Computed values

| formula | space group | system | theory | Voronoi spin population of the atom [electrons] | integrated d spin density inside the atomic PAW sphere [electrons] |
|---|---|---|---|---|---|
| monoclinic HfO2 | P21/c | S on O's site next to Zr on Hf's site, charge -1, spin 1/2, on the O site with 3 Hf at a mean 2.08 Å, about C1 symmetry, nucleus: Hf with 7 O at 2.05 to 2.25 Å, 3.3 Å from the atom with the most spin | HSE06 | 0.028 | 0.027 |